Calculations on KCuMoS4 (C2, #5) with r²SCAN yield a net spin moment of 0.00 μB/atom. With PBE, we obtain for NiP3 (Im-3) a net spin moment of 0.00 μB/atom. With r²SCAN, we obtain for GdFe2Ni3 (P6/mmm, #191) a net spin moment of 0.01 μB/atom. Calculations on orthorhombic AgNbO3 (Pbcm, #57) with r2SCANh yield a net spin moment of 0.00 μB/atom.